Calculated properties

## hydroxylated α-Al2O3(0001), with 15.3 bridging OH per nm², Hf atom (bonded to 4 Br, and to 3 O of the surface) of intact adsorbed HfBr4, coverage 0.73 per nm²
r²SCAN+rVV10 results
length of the shortest hafnium–bromine bond: 2.60 Å
longest Hf–Br bond length: 2.71 Å
shortest adsorbate–surface Hf–O distance: 2.21 Å
longest adsorbate–surface Hf–O bond: 2.30 Å
height above the topmost non-hydrogen atom of the adsorbate-free surface: 1.7 Å